UPdSn (P63mc): calculated and measured properties

Band gap: calculated: r2SCAN 0.00 eV | experiment: 0 eV (GaGeLi type, a metal, no gap)